substitutionally Nb-doped MgZnO₂ (Pmc21), Nb_Mg on 3.12% of the Mg sites, 6.6×10²⁰ cm⁻³, chemically ordered alloy, periodic neutral impurities, r2SCAN lattice of the undoped host, spin-orbit coupling neglected
functional: LAK on r2SCAN geometries
remark: the same calculation in HSE06 missed its lab check
calculated doping-induced band gap change between the host-like band edges: -0.016 eV

c-boron arsenide, Ru interstitial, most stable configuration on the diffusion path
functional: r2SCAN meta-GGA
remark: not checked against measurements
defect relaxation volume for q = 0: 16.0 Å^3

pristine m-HfO₂(1̄11) surface, band of the skeletal bend at Si bonded to two C, N and O (mixed with the skeletal bend at Hf bonded to N and six O; the lower in wavenumber of 2 such; one mode per cell) at the reacting site after the step SiMe2(NMe2)2 → SiMe2(NMe2)* + NMe2*, A_cell = 1.3 nm²
functional: r2SCAN+rVV10
remark: such values missed their lab check in r2SCAN+rVV10; the product may have lower forms; less sure, as it couples to atoms that were held
harm. freq.: 372 cm-1
harmonic vibrational frequency upon H-to-D isotopic substitution: 346 cm-1

NbSi2 (P6222), Co migration by the vacancy mechanism, on Si's site, paired with a vacancy of Si
functional: RPBE on r2SCAN geometries
magnetic moment of Co in the lowest-energy state: 0.86 μ_B

hydroxylated bixbyite In₂O₃(111) slab carrying 3.4 bridge-bonded OH per nm², band of the Hf-O stretch of O bonded to Hf and three In (mixed with the symmetric In-O stretch of O bonded to Hf and three In; one mode per cell) at the reacting site after the step O-H* + HfCl4 → O-HfCl3* + HCl, A_cell = 1.8 nm²
functional: rev-vdW-DF2
remark: the product may have lower forms
average length of the bonds undergoing the stretching vibration: 1.954 Å

non-crystalline In–Ga–Zn oxide with [In]:[Ga]:[Zn] = 1:1:4, O atom (bonded to 4 Zn; 3.63 Å from the defect) at an O vacancy (charge +2; the missing O was bonded to 1 Ga and 3 Zn; nearest metals Ga at 1.8 Å, Zn at 2.0 Å, Zn at 2.3 Å, Zn at 2.5 Å and Ga at 2.9 Å)
functional: r2SCAN meta-GGA
remark: such values missed their lab check; a learned potential made the glass
nuclear quadrupole coupling constant C_Q of ¹⁷O: 2.20 MHz
electric-field-gradient (EFG) asymmetry η: 0.48

wurtzite AlN (P63mc), Hf on Al's site next to Li on Al's site, in its lowest form at each charge
functional: r2SCAN meta-GGA
remark: not checked against measurements
defect relaxation volume for q = 0: 10.2 Å^3
dE_f/dε for biaxial strain in the (001) plane, tension positive, q = 0: -300 meV/%
lowest slope of formation energy vs. tensile strain among defect orientations, uniaxial stress along [100], charge 0: -121 meV/%
rate of change of the formation energy with uniaxial-stress tensile strain along [100], q = 0, highest value over orientations: -96 meV/%

adsorbed CH₂CHCHCH₂ on Rh(100)
functional: RPBE//rev-vdW-DF2
remark: the same calculation in rev-vdW-DF2 missed its lab check on binding energies
ΔG_ads (harmonic approximation, 200 °C, 10 Pa): -0.05 eV
ΔG_ads (harmonic approximation, 300 °C, 10 Pa): 0.23 eV
ΔG_ads (harmonic approximation, 400 °C, 10 Pa): 0.50 eV

MgZnO2 (Pmc21) with Ce on 3.12% of the Mg sites (6.6×10²⁰ cm⁻³), ordered alloy, periodic array of neutral dopants, at the undoped r2SCAN lattice, no spin-orbit coupling
functional: LAK on r2SCAN geometries
remark: not checked against measurements
mean energy of the minority-spin Ce f level in the conduction band (above the valence band edge): 5.50 eV
bottom of the minority-spin Ce f level in the conduction band (above the valence band edge): 4.82 eV
top of the minority-spin Ce f level in the conduction band (above the valence band edge): 6.51 eV
filling of the minority-spin Ce f level in the conduction band: 0.0 %
share on Ce of the minority-spin Ce f level in the conduction band: 76 %

α-cristobalite SiO2(101) with 4.9 single silanols per nm², reaction O-AlMeCl* + N2O → O-AlCl(OMe)* + N2 (oxidant's insertion; following O-H* + AlMe2Cl → O-AlMeCl* + CH4; the grafted Al is bonded to one O and one OH of the surface), 1.63 nm² cell
functional: r2SCAN+rVV10
newly formed Al–O bond distance in the final state: 1.72 Å
newly formed C–O bond distance in the final state: 1.42 Å

bare Ir(111) surface, surface Ir atom (bonded to 9 Ir, and to C and Ir of the adsorbate; 0.3 Å above the adsorbate-free surface's top heavy atom) beside intact adsorbed (1,3-cyclohexadiene)(methylcyclopentadienyl)iridium, 0.98 nm⁻² coverage
functional: PBEsol ΔSCF on r2SCAN+rVV10 geometries
remark: its lab check passed, but had no case like this; partly dissociated, with a bond stretched by over 18%
E_B(Ir 4f7/2) (E_F = 0, calibrated to one experimental line): 60.48 eV
Ir 4f7/2 binding energy shift relative to the substrate peak: -0.33 eV

Ni(PF₃)₄* on Al/Ni-terminated NiAl(110) precovered with 4.9 C₂H₅/nm², lateral cell area: 1.64 nm²
functional: rev-vdW-DF2
adsorbate net charge from Bader charge analysis: -0.04 e
ΔWF on adsorption: -0.01 eV
highest harmonic wavenumber of the adsorbate: 897 cm-1